Calculated properties

When oxygen vacancy with incorporated nitrogen near the interface between amorphous La₂O₃ and the amorphous HfO₂ beneath it (0.5 Å into the a-HfO₂ from interface 1) is calculated with HSE06 (remark: one site in one model; this method missed its lab check), the isotropic N-14 hyperfine coupling constant of the atom with the largest spin density, charge state +2 is 30.2 MHz.
When N_O with added H near the a-Al₂O₃/a-InGaZn₄O₇ interface (0.3 Å into the a-Al₂O₃ from interface 1) is calculated with HSE06 (remark: one site in one model; this method missed its lab check), the isotropic N-14 hyperfine coupling constant of the atom with the largest spin density, charge state +3 is 34.3 MHz.